Computed values

DFT-r2SCAN run on Ge3 Hf2 O9 Sn1 (P4/mmm, no. 123), at 1.5 gigapascals finished: volume = 13.2 Å³/atom
DFT-PBEsol run on Se4 V1 Zn2 (I-4, no. 82) finished: volume = 23.2 Å³/atom
DFT-r2SCAN run on C4 Hf1 Nb1 Si2 (P3m1, no. 156) finished: volume = 12.7 Å³/atom
DFT-PBEsol run on Be4 Cd2 S3 Se3 (P1, no. 1) finished: volume = 18.5 Å³/atom